Calculated properties

PBEsol predicts that orthorhombic Mg<sub>3</sub>La<sub>4</sub> in Cmmm has an electronic DOS in a window of about ±0.4 eV centered on the Fermi energy of 1.383 states/eV per atom.

AM05 gives the neutral Ag vacancy (site 1 of 3) in monoclinic SrAg<sub>6</sub>Zn<sub>6</sub> in C2/m (26-atom cell) an electronic DOS in a window of about ±0.4 eV centered on the Fermi energy of 0.344 states/eV per atom.

r2SCAN gives tetragonal Zn<sub>3</sub>GaAl<sub>12</sub> in P4/mmm an electronic DOS in a window of about ±0.4 eV centered on the Fermi energy of 0.363 states/eV per atom.

PBEsol gives rhombohedral K<sub>4</sub>FeOsRu<sub>2</sub>O<sub>12</sub> in R3m (remark: doubtful) an electronic DOS in a window of about ±0.4 eV centered on the Fermi energy of 0.381 states/eV per atom, a spin polarisation of the electronic states near the Fermi level of -9.85 %, a largest local spin magnetic moment μ<sub>spin</sub> of 3.625 μB and an enthalpy of mixing ΔH<sub>mix</sub> from the R-3m end members K<sub>2</sub>FeRuO<sub>6</sub> and K<sub>2</sub>OsRuO<sub>6</sub> of -39.20 meV atom⁻¹.

PBEsol predicts that the neutral Ti vacancy (site 2 of 4) in monoclinic Ti<sub>7</sub>CuAl<sub>6</sub> in P2/m (28-atom cell) has an electronic DOS in a window of about ±0.4 eV centered on the Fermi energy of 0.922 states/eV per atom.

r2SCAN gives tetragonal Pt<sub>2</sub>CuAl in P4/mmm an electronic DOS in a window of about ±0.4 eV centered on the Fermi energy of 0.200 states/eV per atom.

LDA gives a substitutional Sb impurity at the P site in tetragonal MgPt<sub>5</sub>P in P4/mmm (1 in 4) an electronic DOS in a window of about ±0.4 eV centered on the Fermi energy of 0.437 states/eV per atom.

r2SCAN+D3(BJ) predicts that the neutral Pt vacancy (5-fold site) in tetragonal La<sub>2</sub>RuPt<sub>3</sub>As<sub>4</sub> in P-4m2 (30-atom cell) has an electronic DOS in a window of about ±0.4 eV centered on the Fermi energy of 0.520 states/eV per atom.

HSE06 gives a substitutional Te impurity at the Se site (3-fold site) in Chevrel-phase SrMo<sub>6</sub>Se<sub>8</sub> (1 in 16) an electronic DOS in a window of about ±0.4 eV centered on the Fermi energy of 0.297 states/eV per atom.

LDA predicts that cubic Y<sub>3</sub>InN in Pm-3m has an electronic DOS in a window of about ±0.4 eV centered on the Fermi energy of 0.407 states/eV per atom.

r2SCAN predicts that a substitutional Ga impurity at the Al site (4-fold site) in monoclinic ScNiAl<sub>4</sub> in P2<sub>1</sub>/m (1 in 16) has an electronic DOS in a window of about ±0.4 eV centered on the Fermi energy of 0.300 states/eV per atom.

HSE06 gives Li substituting for Pd (next to 3 La and 6 Zn) in La3Pd4Zn4 in C2/m (1 in 12) an electronic DOS in a window of about ±0.4 eV centered on the Fermi energy of 0.468 states/eV per atom.